Computed values

Calculations on Sc2CI2 in R-3m with HSE06 yield an electron mobility μe in the channel direction of 99.2 cm2/V·s and an electron–polar-phonon scattering rate in the channel of 44.5 per ps.
With HSE06, we obtain for the yttrium bismuth selenide YBi3Se6 in R-3 an electron mobility μe in the channel direction of 8.8 cm2/V·s and an electron–polar-phonon scattering rate in the channel of 155.6 per ps.